DFT results

Compound & Symmetry & Theory & Remark & Result \\
\hline
Pr$_3$MnBi$_5$ & P6$_3$/mcm & r²SCAN+rVV10 & - & interband ε$_2$ at 0.5 eV 63; interband ε$_2$ at 0.75 eV 40; interband ε$_2$ at 1 eV 20; interband ε$_2$ at 1.25 eV 21; interband ε$_2$ at 1.5 eV 23; interband ε$_2$ at 2 eV 21 \\
LaBiO$_4$ & I4$_1$/a & DFT-r2SCAN & - & splitting of the top two valence bands 0.00 eV \\
Dy$_3$S$_4$ & I$\bar{4}$3d & DFT-HSE06 & 4f levels left out & calculated energy gap 0.00 eV \\
CsNiThSe$_3$ & P$\bar{1}$ & r²SCAN+rVV10 & - & E$_{form}$ -1.45 eV/atom \\